crystal, symmetry, system, theory, remark, result
CoCu3, "Cmmm, no. 65", -, PET-OMat-S (machine-learned potential), -, formation energy 0.12 eV per atom
Tl2InI3, Cmmm, -, WC, -, electron effective mass 0.26 electron masses
C6Nb3Ta2Ti, "Pm, no. 6", -2.4% axial strain in the [010] direction, PBEsol, -, volume 10.7 Å³ per atom
AlAsInP, "Pmm2, no. 25", -1.5% (001) biaxial strain, revPBE+D3(BJ), -, computed smallest direct gap 0.955 eV
InN3ScY, "C2/m, no. 12", "C2/m chemical order, 57% hetero-pairs", r²SCAN, -, lattice constant a 10.39 Å; lattice constant b 4.736 Å; lattice constant c 6.671 Å; density 6.200 g/cm³; mean distance to the nearest neighbour 2.287 Å; β of the conventional cell 108.5 °
Si4Ti3W, "Pm, no. 6", external pressure of 2.5 GPa, PBE, -, lattice constant a 4.939 Å; lattice constant b 3.671 Å; lattice constant c 6.370 Å; density 6.323 g/cm³; mean distance to the nearest neighbour 2.464 Å; shortest distance from Ti to its first shell of neighbours 2.523 Å
Sb2SiSr, "P3m1, no. 156", -, MACE-MPA-0 (machine-learned potential), doubtful: it relaxed to a cell whose proportions differ from the given one's by over 8%; without LO-TO splitting, highest zone-center phonon 331 cm⁻¹
GeOsV6, "Pm-3, no. 200", -1.5% axial strain in the [110] direction, PBE, -, "density of states within about 0.2 eV of the Fermi level 0.858 states/eV per atom; energy relative to the unstrained cell 2.407 meV/atom; uniaxial stress, positive in tension -3.693 GPa"
MgS6Sn5, "P4mm, no. 99", -, rev-vdW-DF2, -, formation energy -0.58 eV per atom
WSSe, P-3m1, -, LDA, -, volume 18.2 Å³ per atom
ordered GaP0.5Sb0.5, "P-4m2, no. 115", +2.4% biaxial (001) strain at constant perpendicular cell length, PBE, -, mean distance to the nearest neighbour 2.538 Å; shortest distance from Sb to its first shell of neighbours 2.668 Å; longest distance from Sb to its first shell of neighbours 2.668 Å
Ti2Mo2Co5Ni, P4/mmm, -, PBE, -, magnetic moment 0.62 μB per atom
ordered Sn0.5Si0.5, "Pmma, no. 51", "Pmm2 chemical order, 50% hetero-pairs", PET-OMat-S (machine-learned potential), -, energy relative to the Pmma order -0.608 meV/atom
As3Mg2Tl3, "P4mm, no. 99", -, PBE, doubtful, density of states within about 0.2 eV of the Fermi level 0.367 states/eV per atom
HfO2Sr, "R3m, no. 160", -, TPSS, doubtful, electron effective mass 0.88 electron masses
ordered Si0.5Ge0.5, "Ama2, no. 40", +3% shear deformation between [001] and [010], PBE, -, mean distance to the nearest neighbour 2.401 Å; shortest distance from Si to its first shell of neighbours 2.367 Å; longest distance from Si to its first shell of neighbours 2.473 Å
Pt2Cu3Al5, P4/mmm, -, PBE, -, lowest optical phonon at the zone centre (negative if imaginary) 54.65 cm⁻¹
Ag5Au4Sb3, "P3m1, no. 156", -, PBEsol, -, formation energy 0.05 eV per atom
Al4MgO8Zn, "F-43m, no. 216", -, PBE, -, shear modulus (Hill average) 99.66 GPa; Young's modulus (Hill average) 253.6 GPa; elastic constant C11 266.2 GPa; elastic constant C12 145.2 GPa; elastic constant C44 139.2 GPa
AlB3N4, "Pmm2, no. 25", external pressure of 3 GPa, PBE+D3(BJ), -, computed band gap 1.94 eV
Ga2LiNi, "Fm-3m, no. 225", -, PBEsol, -, density 6.798 g/cm³; mean distance to the nearest neighbour 2.534 Å; lattice constant a 5.852 Å; mean distance from the Ni site to its 8 nearest neighbours 2.534 Å
Hf3Nb2N5, R-3m, at 6 GPa, LDA, -, density of states within about 0.2 eV of the Fermi level 0.319 states/eV per atom
Bi2GeS2Te2, "Cm, no. 8", -, r²SCAN, -, density 6.069 g/cm³; mean distance to the nearest neighbour 2.626 Å; lattice constant a 13.59 Å; lattice constant b 5.928 Å; lattice constant c 12.08 Å; β of the conventional cell 114.4 °
ordered Ge0.25Si0.75O2, "Immm, no. 71", -1.5% (001) biaxial strain, PBE, -, "energy relative to the unstrained cell 9.248 meV/atom; mean in-plane stress, positive in tension -11.86 GPa"